Q: What does r2SCAN meta-GGA give for CoTaB3 [Cmcm]?
A: The Co quadrupolar coupling constant C_Q (absolute value) is 30.4 MHz and the max. NQR freq. (Co) is 6.43 MHz.

Q: What does r2SCAN meta-GGA give for BiOTeSe2 [P4/nmm]?
A: The O quadrupolar coupling constant C_Q (absolute value) is 1.14 MHz, the max. NQR freq. (O) is 0.342 MHz, the main component V_zz of the EFG tensor at Te is 27.7 ×10²¹ V/m² and the EFG asymmetry parameter η at the Te site is 0.00.

Task: estimate the r2SCAN meta-GGA result for VNbP [P-62m].
Answer: V quadrupolar coupling constant C_Q (absolute value) 1.64 MHz and max. NQR freq. (V) 0.320 MHz

Q: What does r2SCAN meta-GGA give for CdBiS2Br [C2/m]?
A: The Br quadrupolar coupling constant C_Q (absolute value) is 108 MHz and the max. NQR freq. (Br) is 53.9 MHz.

Task: estimate the r2SCAN meta-GGA result for Ga3Ru2Mg3 [P-62m].
Answer: Ru quadrupolar coupling constant C_Q (absolute value) 39.8 MHz, max. NQR freq. (Ru) 12.0 MHz, main component V_zz of the EFG tensor at Ga -9.55 ×10²¹ V/m², EFG asymmetry parameter η at the Ga site 0.86, Ga quadrupolar coupling constant C_Q (absolute value) 39.5 MHz and max. NQR freq. (Ga) 22.1 MHz

Task: estimate the r2SCAN meta-GGA result for IrInBaO6 [P312].
Answer: In quadrupolar coupling constant C_Q (absolute value) 104 MHz, max. NQR freq. (In) 17.3 MHz, main component V_zz of the EFG tensor at O 6.75 ×10²¹ V/m², EFG asymmetry parameter η at the O site 0.16, O quadrupolar coupling constant C_Q (absolute value) 4.18 MHz and max. NQR freq. (O) 1.25 MHz

Task: estimate the r2SCAN meta-GGA result for LaScPt [P4/nmm].
Answer: Sc quadrupolar coupling constant C_Q (absolute value) 10.8 MHz and max. NQR freq. (Sc) 2.32 MHz

Q: What does r2SCAN meta-GGA give for GaRuFeTi [I-4m2]?
A: The Ga quadrupolar coupling constant C_Q (absolute value) is 0.344 MHz and the max. NQR freq. (Ga) is 0.172 MHz.

Q: What does r2SCAN meta-GGA give for Ga4Pd3ScLa2 [P-4m2]?
A: The Sc quadrupolar coupling constant C_Q (absolute value) is 1.46 MHz and the max. NQR freq. (Sc) is 0.314 MHz.

Task: estimate the r2SCAN+rVV10 result for C12H14Cl2N2O8 [P-1].
Answer: Cl quadrupolar coupling constant C_Q (absolute value) 0.755 MHz and max. NQR freq. (Cl) 0.396 MHz

Task: estimate the r2SCAN meta-GGA result for trirutile lithium hexafluorotitanate.
Answer: Ti quadrupolar coupling constant C_Q (absolute value) 9.22 MHz and max. NQR freq. (Ti) 1.89 MHz

Q: What does r2SCAN meta-GGA give for GaTi8Sb2 [C2/m]?
A: The Sb quadrupolar coupling constant C_Q (absolute value) is 80.1 MHz and the max. NQR freq. (Sb) is 23.8 MHz.

Q: What does r2SCAN+rVV10 give for ScSrLiCl6 [P-31c]?
A: The Sr quadrupolar coupling constant C_Q (absolute value) is 5.90 MHz, the max. NQR freq. (Sr) is 0.984 MHz, the main component V_zz of the EFG tensor at Sc is -0.007 ×10²¹ V/m², the EFG asymmetry parameter η at the Sc site is 0.00, the Sc quadrupolar coupling constant C_Q (absolute value) is 0.038 MHz and the max. NQR freq. (Sc) is 0.008 MHz.

Task: estimate the r2SCAN meta-GGA result for Mo2NbTa2Ti4 [P-1].
Answer: Nb quadrupolar coupling constant C_Q (absolute value) 40.3 MHz, max. NQR freq. (Nb) 6.60 MHz, main component V_zz of the EFG tensor at Mo -3.86 ×10²¹ V/m², EFG asymmetry parameter η at the Mo site 0.09, Mo quadrupolar coupling constant C_Q (absolute value) 2.06 MHz and max. NQR freq. (Mo) 0.616 MHz

Q: What does r2SCAN meta-GGA give for aluminum orthotantalate (AlTaO4) [C2/m]?
A: The Ta quadrupolar coupling constant C_Q (absolute value) is 455 MHz and the max. NQR freq. (Ta) is 97.5 MHz.

Task: estimate the r2SCAN meta-GGA result for InMg2Sc [P4/mmm].
Answer: Mg quadrupolar coupling constant C_Q (absolute value) 4.02 MHz, max. NQR freq. (Mg) 1.18 MHz, main component V_zz of the EFG tensor at In 9.32 ×10²¹ V/m², EFG asymmetry parameter η at the In site 0.00, In quadrupolar coupling constant C_Q (absolute value) 174 MHz and max. NQR freq. (In) 29.0 MHz